Task: estimate the r2SCAN result for MoMnB3 (Cmcm).
Answer: formation enthalpy -0.39 eV atom⁻¹

Q: What does r2SCAN give for Y3ScAg2 (P4/mmm)?
A: The formation enthalpy is -0.18 eV atom⁻¹.

Task: estimate the r2SCAN+rVV10 result for PdAgSb6 (C2/m).
Answer: formation enthalpy -0.05 eV atom⁻¹

Task: estimate the r2SCAN result for Sc4Rh2Pd (R-3m).
Answer: formation enthalpy -0.86 eV atom⁻¹

Q: What does r2SCAN give for MgSO4 (I41/amd)?
A: The formation enthalpy is -2.05 eV atom⁻¹.
Measurements on MgSO4 (orthorhombic) find a formation enthalpy of -1284.9 kJ/mol (298 K).

Q: What does r2SCAN+rVV10 give for SbSeCl (Pnma)?
A: The formation enthalpy is -0.66 eV atom⁻¹.

Task: estimate the r2SCAN+rVV10 result for Ag2IF (Cmce).
Answer: formation enthalpy -0.72 eV atom⁻¹

Task: estimate the r2SCAN result for Sc6C2Bi3 (I4/mmm).
Answer: formation enthalpy -0.77 eV atom⁻¹

Q: What does r2SCAN give for Sc2ZnC (P63/mmc)?
A: The formation enthalpy is -0.45 eV atom⁻¹.

Task: estimate the r2SCAN result for TlTiF5 (Imma).
Answer: formation enthalpy -3.22 eV atom⁻¹

Q: What does r2SCAN+rVV10 give for K3CmAs2S8 (C2/c)?
A: The formation enthalpy is -1.06 eV atom⁻¹.

Q: What does r2SCAN+rVV10 give for CsIn2PuBr6 (P1)?
A: The formation enthalpy is -1.44 eV atom⁻¹.